Computed values

## Sc$_6$AsS$_5$ (010) surface (space group C2/m), film thickness 16.5 Å
BEEF-vdW results
remark: doubtful: it includes the strain energy of another functional's geometry
specific surface energy: 1.0 J m-2

## In$_4$Sn$_3$O$_{12}$ (space group P1)
DFT-PBEsol results
onset of the high-absorption region (α ≥ 10/μm): 3.022 eV
reflectivity at 589 nm: 17.25 %
refractive index at a wavelength of 589 nm: 2.401
extinction coefficient at 589 nm: 0.198
refractive index at a wavelength of 193 nm: 2.168
extinction coefficient at 193 nm: 0.753

## MgGePAs (space group I212121)
PET-MAD-S 1.6 (machine-learned potential) results
VRH shear modulus G: 30.15 GPa
aggregate Young's modulus Y (VRH): 77.64 GPa
highest Γ-point phonon frequency of the simulation cell: 359.5 1/cm
Hill-averaged Poisson ratio: 0.288
speed of sound (longitudinal, polycrystalline): 5.306 km/s
aggregate shear-wave velocity V$_S$: 2.897 km/s

## HfSnPtS$_6$ (space group P3m1), neutral $\mathrm{V_{S}}$ center (site 1 of 6), simulation box of 36 atoms
mBEEF results
calculated largest energy gap near the Fermi level: 0.553 eV
calculated highest occupied to lowest unoccupied eigenvalue gap: 0.553 eV